crystal & case & theory & remark & result \\
\hline
amorphous Ga$_{2}$O$_{3}$ (a-Ga$_{2}$O$_{3}$) & O atom (bonded to 3 Ga; 3.52 Å from the defect) (the higher in coupling of 2 such) at an O vacancy (charge +2; the missing O was bonded to 3 Ga; nearest metals Ga at 1.9 Å, Ga at 2.0 Å, Ga at 2.1 Å, Ga at 2.7 Å and Ga at 2.9 Å) & LAK on r²SCAN geometries & such values missed their lab check; a learned potential made the glass & ¹⁷O quadrupole coupling constant (C_Q) 5.48 MHz \\
low-density non-crystalline InGaZnO$_{4}$ (mass density 5.24 g/cm³) & O atom (bonded to 3 Ga; to 3 Ga and 1 Zn without the defect; 3.61 Å from the defect) at an O vacancy (charge +2; the missing O was bonded to 2 In and 2 Zn; nearest metals In at 2.4 Å, Zn at 2.4 Å, Zn at 2.5 Å, In at 2.7 Å and Ga at 3.4 Å) & LAK on r²SCAN geometries & such values missed their lab check; a learned potential made the glass & ¹⁷O quadrupole coupling constant (C_Q) -3.42 MHz \\
amorphous oxide with a metal composition of In:Ga:Zn = 1:1:2 & O atom (bonded to 1 Ga and 2 Zn; 3.27 Å from the defect) at interstitial H (charge +1; as a hydroxyl; nearest metals Ga at 2.4 Å, Ga at 2.6 Å, In at 2.8 Å, Zn at 3.1 Å and In at 3.3 Å) & r2SCAN meta-GGA & such values missed their lab check; a learned potential made the glass & ¹⁷O quadrupole coupling constant (C_Q) 4.97 MHz; electric field gradient asymmetry parameter 0.65 \\
amorphous oxide with a metal composition of In:Ga:Zn = 2:1:1 & O atom (bonded to 1 In, 1 Ga and 1 Zn; 2.71 Å from the defect) at an O vacancy holding two H (charge 0; as two H on metals; the missing O was bonded to 3 In and 1 Zn; nearest metals In at 2.0 Å, In at 2.2 Å, In at 2.3 Å, Zn at 3.1 Å and Ga at 3.6 Å) & LAK on r²SCAN geometries & such values missed their lab check; a learned potential made the glass & ¹⁷O quadrupole coupling constant (C_Q) 5.24 MHz \\
amorphous oxide with a metal composition of In:Ga:Zn = 5:1:6 & O atom (bonded to 2 In and 2 Zn; 2.86 Å from the defect) at an O vacancy (charge +2; the missing O was bonded to 4 In; nearest metals In at 1.7 Å, In at 2.1 Å, In at 2.3 Å, In at 2.5 Å and Zn at 3.2 Å) & HSE06 on r²SCAN geometries & such values missed their lab check; a learned potential made the glass; includes a lasting rearrangement of the glass & ¹⁷O quadrupole coupling constant (C_Q) 2.12 MHz \\
amorphous In$_{2}$O$_{3}$ (a-In$_{2}$O$_{3}$) & O atom (bonded to 3 In; 2.67 Å from the defect) at interstitial H (charge -1; as H on metal; nearest metals In at 1.8 Å, In at 2.2 Å, In at 2.8 Å, In at 3.4 Å and In at 3.5 Å) & HSE06 on r²SCAN geometries & such values missed their lab check; a learned potential made the glass; usually not the lowest form at this charge & ¹⁷O quadrupole coupling constant (C_Q) 5.61 MHz \\